DFT results

Task: estimate the LC-ωPBE-D3(BJ)/SMD//B3LYP-D4 result for H3PO4 attack on a Ga(OH)2(H2O)-PH2 cluster representing GaP with Ga–P bond rupture in aqueous medium (with 1 additional explicit H₂O, etchant 1 mol/L, path beginning with the incoming ligand binding to the metal) (remark: this method missed its lab check; in ωB97M-V/SMD it lies below a neighboring minimum, so is no barrier from that side; includes the metal's uptake of water; the metal may hold too few waters).
Answer: ΔG(separated reactants → Ga-P cleavage TS3) at 25 °C -31.7 kJ mol⁻¹

Q: What does r2SCAN on r2SCAN+rVV10 geometries give for an O atom (bonded to H and C; donating an H bond to O) of intact adsorbed acetylacetone (enol) on hydroxylated α-Al2O3(1-102), with 4.1 terminal OH and 4.1 bridging OH per nm² (coverage 0.82 per nm²) (remark: at best metastable, as a reacted form is lower)?
A: The ground-state q_Bader(O) is -1.27 e, the QTAIM charge of O in the presence of the core hole, including the hole's charge is -0.77 e and the Bader electrons gained by the adsorbate upon core-hole creation (overestimates the charge transfer) is 0.14.

Task: estimate the r2SCAN result for an O atom (bonded to 2 Ga and 2 Zn; to 2 Ga and 1 Zn without the defect; 3.98 Å from the defect) at an O vacancy holding two H (charge +2; as one H on metal and a hydroxyl; the missing O was bonded to 2 Ga and 1 Zn; nearest metals Ga at 1.8 Å, Ga at 1.9 Å, Zn at 2.6 Å, Zn at 3.2 Å and Ga at 3.4 Å) in amorphous oxide with a metal composition of In:Ga:Zn = 1:3:6 (remark: such values missed their lab check; a learned potential made the glass).
Answer: ¹⁷O quadrupolar coupling constant C_Q 4.16 MHz and asymmetry parameter of the nuclear quadrupole interaction 0.53

Q: What does r2SCAN+rVV10 give for a single Pb adatom on monolayer MoTe2?
A: The dTS(ad–Te), shortest, lowest-barrier hop is 3.06 Å, the transition-state height above the clean surface's topmost atom, for the lowest-barrier hop is 2.51 Å, the net Bader charge at the saddle point of the lowest-energy hopping path is 0.34 e and the magnitude of the adatom's Hirshfeld spin moment at the transition state of the lowest-barrier hop is 1.01 Bohr magnetons.

Task: estimate the HSE06 ΔSCF on r2SCAN+rVV10 geometries result for a surface In atom (bonded to 3 As, and to Cl of the adsorbate; 0.5 Å below the adsorbate-free surface's top heavy atom) beside intact adsorbed HfCl4 on bare (110) face of In0.5Ga0.5As (coverage 0.69 × 10¹⁴ cm⁻²) (remark: its lab check passed, but had no case like this; the alloy is an ordered stand-in; its calibration, in a metal, may not carry over).
Answer: In 3d5/2 binding energy (referenced to the vacuum level of the adsorbate-free surface, calibrated to one measured line) 449.26 eV

Task: estimate the r2SCAN ΔSCF on r2SCAN+rVV10 geometries result for a C atom (bonded to 2 H, N and C; one of 3 alike) of intact adsorbed NEt3 on clean (0001) surface of cobalt (coverage 1.19 × 10¹⁴ cm⁻²) (remark: its lab check passed, but had no case like this; the hole is probably overscreened in this small cell).
Answer: EB(C 1s) (EF = 0, calibrated to one experimental line) 285.89 eV

Q: What does r2SCAN ΔSCF on r2SCAN+rVV10 geometries give for a surface Ga atom (bonded to 3 As, and to O of the adsorbate; 0.4 Å below the adsorbate-free surface's top heavy atom) beside intact adsorbed RuO4 on bare (110) face of GaAs (coverage 0.74 × 10¹⁴ cm⁻²) (remark: its lab check passed, but had no case like this; partly dissociated, with a bond stretched by over 18%; its calibration, in a metal, may not carry over; a bond of the surface opens)?
A: The Ga 2p3/2 binding energy (referenced to the vacuum level of the adsorbate-free surface, calibrated to one measured line) is 1121.42 eV.

Q: What does LAK on r2SCAN geometries give for an O atom (bonded to 1 In, 2 Ga and 1 Zn at 1.85 to 2.21 Å) in amorphous In-Ga-Zn oxide (In:Ga:Zn = 1:4:1) (defect-free, quenched sample 5) (remark: such values missed their lab check; a learned potential made the glass)?
A: The ¹⁷O quadrupolar coupling constant C_Q is 2.58 MHz.